First-principles data

* 180° polarization domain wall on (31-40) in wurtzite-structure ZnO, an IDB* with a kink every 3½ cells, whose step moves those kinks, at -4% biaxial strain across the polar axis: r2SCAN+rVV10 (remark: this method missed its lab check) expansion normal to the domain wall 10 pm
* the 180° domain wall on (21-30) in wurtzite BN, an IDB* with a kink every 2½ cells, whose step moves those kinks: r2SCAN+rVV10 (remark: this method missed its lab check) expansion normal to the domain wall 3 pm
* the 180° domain wall on (31-40) in wurtzite GaN, an IDB* with a kink every 3½ cells, whose step moves those kinks, at -4% biaxial strain across the polar axis: r2SCAN+rVV10 (remark: this method missed its lab check) expansion normal to the domain wall 5 pm
* the 180° domain wall on (21-30) in wurtzite AlN, an IDB* with a kink every 2½ cells, whose step moves those kinks, at +2% biaxial strain across the polar axis: r2SCAN+rVV10 (remark: this method missed its lab check) expansion normal to the domain wall 4 pm